Computed values

Task: estimate the ωB97M-V//r2SCAN+rVV10 result for the reaction Cl* + HfCp(NMe2)3 → NMe2* + Hf(C5H5)Cl(NMe2)2 (HfCp(NMe2)3 = (cyclopentadienyl)tris(dimethylamido)hafnium) on α-cristobalite SiO2(101) slab terminated with chlorine at 4.9 atoms/nm² (1.63 nm² surface unit cell) (remark: not checked against measurements).
Answer: reaction energy from the separated reactants to the adsorbed products -1.68 eV, energy of the separated products relative to the separated reactants -1.15 eV and product desorption energy 0.53 eV